Computed values

Formula & Symmetry & Case & Method & Remark & Result \\
\hline
process e⁻ + C2F5Br → CF2Br + CF3⁻ (dissociative attachment, gas phase) & - & parent molecule: bromopentafluoroethane & r2SCAN-D4//ωB97X-D3(BJ) & not checked against measurements & thermochemical threshold energy at 0 K 2.06 eV \\
rutile MgF2 & P42/mnm & substitutional Ga on the Mg site & HSE & this method missed its lab check & highest stable charge 1 e; lowest stable charge -1 e \\